First-principles data

Formula; System; Functional; Remark; Result
ring-opening step cyclo[CCCHCHCHCH]* -> CHCHCHCHCC* on the Mo(111) surface; -; r²SCAN+rVV10//rev-vdW-DF2; the same calculation in rev-vdW-DF2 missed its lab check; activation energy from the adsorbed reactant 0.61 eV
CH2CC* → CHCC* + H* on Ir(211); -; rev-vdW-DF2; this method missed its lab check; activation energy from the adsorbed reactant 1.15 eV
reaction Al(Me-amd)I* → AlI* + Me-amd* on Al-terminated θ-CuAl2(001); Me-amd: N,N'-dimethylacetamidinate; rev-vdW-DF2; this method missed its lab check; activation energy from the adsorbed reactant 0.47 eV
the reaction Rh(acac)(CO)2* → Rh(acac)(CO)* + CO* on Rh(111) precovered with 10.2 H per nm²; 1.57 nm² cell, acac: acetylacetonate; r²SCAN+rVV10//rev-vdW-DF2; "the same calculation in rev-vdW-DF2 missed its lab check on clean surfaces' barriers; the slab's lower magnetic state isn't used"; "activation energy from the adsorbed reactant 0.28 eV; ETS relative to the gas-phase reactant -3.24 eV; change in apparent activation energy relative to the clean surface, both measured from the gas phase 0.47 eV"